DFT results

Compound; Case; Theory; Remark; Result
bare Ru(0001) slab; "reaction Si(OH)(OtBu)3 → Si(OH)(OtBu)2* + OtBu* (Si(OH)(OtBu)3 = tris(tert-butoxy)(hydroxy)silane) at a full inhibitor layer of aniline (bound by aniline → C6H6N* + ½ H2; 1.9 per nm²), lateral cell area: 1.57 nm²"; rev-vdW-DF2//r2SCAN+rVV10; "not checked against measurements; from a constrained structure, not a true saddle; the inhibitors move aside, over an unknown barrier"; "transition-state energy relative to the separated reactants 2.55 eV; ΔE‡ (from the adsorbed state) 3.92 eV; inhibitor-induced shift in transition-state energy (inhibited minus uninhibited surface, each at its best site) 3.46 eV"
H–Si(110) (every top-layer Si singly H-terminated); reaction Si3H8 → SiH(SiH3)2* + H* (opening one of the surface's Si-Si bonds), lateral cell area: 1.25 nm²; HSE06-D3(BJ)//r2SCAN+rVV10; not checked against measurements; ΔE_r for forming the adsorbed products from the non-interacting reactants 0.40 eV
rutile SnO2(110) terminated by 4.7 terminal and 4.7 bridging OH groups per nm²; RuO4 adsorbed, at a gas pressure of 10 Pa, in a 1.29 nm² simulation cell; transition-state theory on HSE06-D3(BJ)//r2SCAN+rVV10; "not checked against measurements; sensitive to the slab's thickness"; log10 of the equilibrium site occupancy (fraction of sites) by the intact molecule at 250 °C, neglecting reactions -7.1
bare Cu(111) slab; "reaction [C4H7O2]* + Ru(tmm)(CO)3 → [C4H7O2]Ru(tmm)(CO)2* + CO (Ru(tmm)(CO)3 = tricarbonyl(trimethylenemethane)ruthenium) at a full inhibitor layer of butanoic acid (bound by nPrCOOH → C4H7O2* + ½ H2; 6.1 per nm²), less one molecule per cell,, at a gas pressure of 10 Pa, in a 1.48 nm² simulation cell"; transition-state theory on optB88-vdW//r2SCAN+rVV10; "not checked against measurements; an unconfirmed saddle; with estimated vibrations"; "activation energy for reaction out of the adsorbed state from the Arrhenius equation at 250 °C 2.27 eV; log10 of the rate constant from the adsorbed state in s⁻¹ at 250 °C -9.3; log10(k_rev/s⁻¹) at 250 °C 6.5; log10 of the probability of reaction per gas-surface collision at 250 °C -22.7"
disordered RuO2 layer on Ru(0001), with 3.8 OH per nm² (a model of ruthenium's native oxide); reaction O-H* + Mo(NMe2)4 → O-Mo(NMe2)3* + HNMe2 (Mo(NMe2)4 = tetrakis(dimethylamido)molybdenum), 1.57 nm² cell; RPBE//r2SCAN+rVV10; "not checked against measurements; its electronic state is in doubt; one patch of a glass that a learned potential made"; "ΔE_r for forming the adsorbed products from the non-interacting reactants -0.90 eV; energy of the separated products relative to the separated reactants -1.59 eV; E(separated products) − E(separated reactants), with the surface annealed -1.70 eV; desorption energy E_des of the gas-phase product -0.69 eV"
amorphous SiO2 with 4.1 OH per 100 Å² of surface; "Mo(CO)6 adsorbed on a full inhibitor layer of (dimethylamino)dimethyl(octyl)silane (bound by SiMe2(nOct)(NMe2) + H* → SiC10H23* + C2H7N; 2.8 per nm²), lateral cell area: 1.45 nm²"; r2SCAN+rVV10; "one patch of a glass that a learned potential made; the slab has a lower form"; "d_min(O_molecule–H_inhibitor) 2.64 Å; precursor Mo height above the top non-hydrogen atom of the undisturbed layer -2.3 Å; Bader charge of the adsorbate -0.05 e"
θ-TaN(0001), with a full layer of NH in the places of the next N; aniline adsorbed, 0.89 nm² cell; r2SCAN+rVV10; "not checked against measurements; a structure isn't fully relaxed"; adsorption energy for molecular (undissociated) adsorption, negative if favorable -0.62 eV
β-Si3N4(0001) with 6.0 Si-H and 6.0 NH per nm²; reaction N-H* + Ru(tmm)(CO)3 → N-Ru(CO)3(tmm·H)* (Ru(tmm)(CO)3 = tricarbonyl(trimethylenemethane)ruthenium), 1.50 nm² cell; rev-vdW-DF2//r2SCAN+rVV10; r2SCAN+rVV10 missed its lab check on barriers; "ΔE‡ (from the adsorbed state) 2.85 eV; transition-state energy relative to the separated reactants 2.39 eV"
TiN(100) (clean surface); "reaction [C4H9S]* + Si2Cl6 → Cl* + [C4H9S]Si(SiCl3)Cl2 at a full inhibitor layer of butanethiol (bound by BuSH → C4H9S* + ½ H2; 5.6 per nm²), at a gas pressure of 10 Pa, in a 1.78 nm² simulation cell"; transition-state theory on optB88-vdW//r2SCAN+rVV10; "not checked against measurements; from a constrained structure, not a true saddle; the final products' energy is unknown; the reference layer relaxed to a lower form; the top may be a constrained point on the way into the layer; with estimated vibrations"; "base-10 logarithm of the per-site net rate in s⁻¹ at 250 °C, assuming no competing reactions -30.0; base-10 logarithm of the per-site net rate in s⁻¹ at 400 °C, assuming no competing reactions -23.6; base-10 logarithm of the per-site net rate in s⁻¹ at 550 °C, assuming no competing reactions -19.5"
aminated monoclinic HfO2(001), with 3.8 bridging NH2 and 3.8 bridging OH per nm²; "reaction N-H* + MoO2Cl2 → N-MoO2Cl* + HCl at a full inhibitor layer of aniline (bound by aniline + NH2* → C6H6N* + NH3; 3.8 per nm²), less one molecule per cell,, 1.06 nm² cell, gas at 10 Pa"; transition-state theory on rev-vdW-DF2//r2SCAN+rVV10; "not checked against measurements; the slab has a lower form; with estimated vibrations"; "k_B T² d ln k_des/dT for the gaseous product at 400 °C 0.48 eV; log10 k_des (k_des in s⁻¹) for the gaseous product at 400 °C 11.9"
bare Ru(0001) versus hydroxylated hexagonal La2O3(0001), with 10.0 OH per nm²; initial uptake of tricarbonyl(trimethylenemethane)ruthenium with no inhibitor, precursor at 10 Pa; transition-state theory on optB88-vdW//r2SCAN+rVV10 (no better than guessing on published processes); "r2SCAN+rVV10 missed its lab check on sticking probabilities; first steps on ideal surfaces, not a film's selectivity; the limits are for a further step that takes 1 s or no time; the slab has a lower form; this approach missed its lab check on selectivity; uptake on Ru(0001) may be too high"; "minimum log10 ratio of the uptake rate on Ru(0001) to that on La2O3 at 150 °C 3.6; minimum log10 ratio of the uptake rate on Ru(0001) to that on La2O3 at 250 °C 3.9; minimum log10 ratio of the uptake rate on Ru(0001) to that on La2O3 at 350 °C 4.1; upper bound of log_10(r_Ru(0001)/r_La2O3), r = uptake rate, at 150 °C 6.0; upper bound of log_10(r_Ru(0001)/r_La2O3), r = uptake rate, at 250 °C 8.5; upper bound of log_10(r_Ru(0001)/r_La2O3), r = uptake rate, at 350 °C 10.2"
bare Pt(111) slab; "reaction [C4H9O3P]H* + MoO2Cl2 → [C4H9O3P]MoO2Cl* + HCl at a full inhibitor layer of butylphosphonic acid (bound by BuPO3H2 → PC4H10O3* + ½ H2; 4.8 per nm²), lateral cell area: 1.67 nm²"; r2SCAN+rVV10; -; "interatomic distance between the reacting hydrogen and chlorine atoms at the transition state 1.31 Å; interatomic distance between the reacting molybdenum and oxygen atoms at the transition state 1.92 Å; interatomic distance between the reacting oxygen and hydrogen atoms at the transition state 2.00 Å; interatomic distance between the reacting molybdenum and chlorine atoms at the transition state 2.95 Å"
H-terminated Si0.5Ge0.5(100)-(2×1) (one H per dimer atom); reaction Ge-H* + Ru(EtCp)2 → Ge-Ru(EtCp)* + EtCpH (Ru(EtCp)2 = bis(ethylcyclopentadienyl)ruthenium), lateral cell area: 1.22 nm²; optB88-vdW//r2SCAN+rVV10; "r2SCAN+rVV10 missed its lab check on barriers; one random arrangement of the alloy"; "ΔE‡ (from the adsorbed state) 1.68 eV; transition-state energy relative to the separated reactants 0.83 eV"
bare Rh(111) slab; tetrakis(dimethylamido)hafnium adsorbed, at a gas pressure of 10 Pa, in a 0.99 nm² simulation cell; transition-state theory on r2SCAN+rVV10; "crowded by its periodic images; r2SCAN+rVV10's magnetism here may be an artefact"; log10 of the equilibrium site occupancy (fraction of sites) by the intact molecule at 250 °C, neglecting reactions 0.0
amorphous Ta2O5 with 4.7 OH per 100 Å² of surface; "reaction Ru(PhEt)(Et-chd) → RuC8H12* + C8H10* (and then C8H10 leaves to the gas; Ru(PhEt)(Et-chd) = (1-ethyl-1,4-cyclohexadiene)(ethylbenzene)ruthenium), lateral cell area: 1.27 nm²"; HSE06-D3(BJ)//r2SCAN+rVV10; "not checked against measurements; one patch of a glass that a learned potential made; the slab has a lower form"; "energy of the adsorbed products relative to the separated reactants, with surface annealing -0.54 eV; E(separated products) − E(separated reactants), with the surface annealed 0.32 eV; desorption energy E_des of the gas-phase product 0.87 eV"
Mo native oxide, modeled as a-MoO3 with 4.1 OH/nm²; "reaction [C5H4N]H* + MoO2Cl2 → [C5H4N]MoO2Cl* + HCl at a full inhibitor layer of pyridine (bound by pyridine → C5H4N* + H*; 2.0 per nm²), lateral cell area: 1.46 nm²"; optB88-vdW//r2SCAN+rVV10; "not checked against measurements; a structure isn't fully relaxed; one patch of a glass that a learned potential made"; energy of the separated products relative to the separated reactants -0.64 eV
bare a-Al2O3; reaction SiMe3(NMe2) → SiC4H12N* + CH3* (SiMe3(NMe2) = (dimethylamino)trimethylsilane), at a gas pressure of 10 Pa, in a 1.11 nm² simulation cell; transition-state theory on r2SCAN+rVV10; "this method missed its lab check on sticking probabilities; one patch of a glass that a learned potential made"; "log10 of the frequency factor for reaction of the adsorbed molecule in s⁻¹ at 250 °C 11.7; log10 of the rate constant from the adsorbed state in s⁻¹ at 250 °C 2.6; log10(k_rev/s⁻¹) at 250 °C -2.6; base-10 logarithm of the per-site forward rate in s⁻¹ at 250 °C, assuming no reverse reaction 2.6"
bare W(110) slab; "H2 adsorbed on a full inhibitor layer of benzenethiol (bound by PhSH → C6H5S* + ½ H2; 2.0 per nm²), lateral cell area: 1.48 nm²"; r2SCAN+rVV10; -; "closest H···H contact between the adsorbed molecule and the surface 2.34 Å; Bader charge of the adsorbate -0.01 e"
native cobalt oxide, modelled as wurtzite CoO(0001) with 5.7 bridging OH/nm²; "reaction O-H* + Hf(NMe2)4 → O-Hf(NMe2)3* + HNMe2 (Hf(NMe2)4 = tetrakis(dimethylamido)hafnium) at a full inhibitor layer of (dimethylamino)trimethylsilane (bound by SiMe3(NMe2) + H* → SiC3H9* + C2H7N; 2.8 per nm²), lateral cell area: 1.40 nm²"; r2SCAN+rVV10; "not checked against measurements; a product has no bond to the surface, and might desorb; a surface atom is drawn up, over an unknown barrier"; "ΔE_r for forming the adsorbed products from the non-interacting reactants 1.19 eV; energy of the separated products relative to the separated reactants 1.74 eV"
OH-terminated wurtzite ZnO(0001) with a bridging hydroxyl density of 5.6 nm⁻²; reaction HfCp(NMe2)3 → Hf(C5H5)(NMe2)2* + NMe2* (HfCp(NMe2)3 = (cyclopentadienyl)tris(dimethylamido)hafnium), lateral cell area: 1.08 nm²; r2SCAN+rVV10; "this method missed its lab check on barriers; the polar slab has an unscreened field; the saddle may be that of another motion"; transition-state energy relative to the separated reactants -1.58 eV
O-precovered Mo(110) (θ = 0.5 ML, threefold hollows, 2×1 structure); "reaction MoO2Cl2 → MoO2Cl* + Cl* at a full inhibitor layer of butanethiol (bound by BuSH → C4H9S* + ½ H2; 5.0 per nm²), less one molecule per cell,, lateral cell area: 1.82 nm²"; rev-vdW-DF2//r2SCAN+rVV10; "not checked against measurements; the reference layer relaxed to a lower form"; ΔE_r for forming the adsorbed products from the non-interacting reactants 0.00 eV
hydrogen-terminated 4H-SiC(0001) surface with one H bonded to each topmost Si; reaction Si-H* + MoF6 → Si-MoF5* + HF, at a gas pressure of 10 Pa, in a 0.98 nm² simulation cell; transition-state theory on HSE06-D3(BJ)//r2SCAN+rVV10; "r2SCAN+rVV10 missed its lab check on sticking probabilities; an electron probably moves on adsorption; its electronic state is in doubt; on the hexagonally stacked one of this polytype's two terraces; with estimated vibrations"; "base-10 logarithm of the per-site net rate in s⁻¹ at 150 °C, assuming no competing reactions -23.2; base-10 logarithm of the per-site net rate in s⁻¹ at 250 °C, assuming no competing reactions -18.8; base-10 logarithm of the per-site net rate in s⁻¹ at 350 °C, assuming no competing reactions -15.7; base-10 logarithm of the per-site net rate in s⁻¹ at 450 °C, assuming no competing reactions -13.5"
bare Ta(110) versus methylated amorphous SiO2 (a model of SiOCH), with 2.8 Si-CH3 and 1.4 OH per nm²; initial uptake of bis(ethylcyclopentadienyl)ruthenium with no inhibitor, precursor at 10 Pa; transition-state theory on optB88-vdW//r2SCAN+rVV10 (no better than guessing on published processes); "r2SCAN+rVV10 missed its lab check on sticking probabilities; first steps on ideal surfaces, not a film's selectivity; one patch of a glass that a learned potential made; the slab may have a lower form; this approach missed its lab check on selectivity; uptake on SiOCH may be too high; uptake on Ta(110) may be too high"; "log10 of the uptake selectivity for Ta(110) over SiOCH (ratio of rates) at 250 °C 14.7; log10 of the uptake selectivity for Ta(110) over SiOCH (ratio of rates) at 350 °C 12.4"
bare W-terminated WC(0001); "reaction Hf(NMe2)4 → C8H23HfN4* + H* (by C-H scission; Hf(NMe2)4 = tetrakis(dimethylamido)hafnium) at a full inhibitor layer of (dimethylamino)trimethylsilane (bound by SiMe3(NMe2) → SiC4H12N* + CH3*; 1.1 per nm²), at a gas pressure of 10 Pa, in a 0.88 nm² simulation cell"; transition-state theory on optB88-vdW//r2SCAN+rVV10; "not checked against measurements; from a constrained structure, not a true saddle; with estimated vibrations"; "activation energy for reaction out of the adsorbed state from the Arrhenius equation at 250 °C 0.55 eV; log10 of the rate constant from the adsorbed state in s⁻¹ at 250 °C 3.0; log10 of the probability of reaction per gas-surface collision at 250 °C -5.5"